Computed values

DD-PBE0 on HSE06 geometries predicts that a pair made of Ca replacing Hf and F replacing O in monoclinic hafnia (q = 0, S = 1/2, 3-fold coordinated O site with a mean Hf–O distance of 2.08 Å, approximate C1 symmetry) (remark: this charge is never the stable one) has a spin population summed over all Ca atoms of 0.01 electrons, a spin population summed over all F atoms of 0.00 electrons, a spin population summed over all Hf atoms of -0.02 electrons and a spin population summed over all O atoms of 1.01 electrons.